Computed values

the reaction ScCp2Cl* → ScCp2* + Cl* on Al/Sc-terminated Al3Sc(111) precovered with 10.3 Sc per nm², 2.03 nm² cell | rev-vdW-DF2 (remark: the program warned about an electronic state) | d(Sc–Cl) at the transition state for the bond being cleaved 3.04 Å | transition-state imaginary-mode wavenumber with immobile slab atoms, sign dropped 57 1/cm | net Bader charge on the adsorbate in the activated complex -2.57 e | zero-point energy contribution to the forward activation barrier -0.03 eV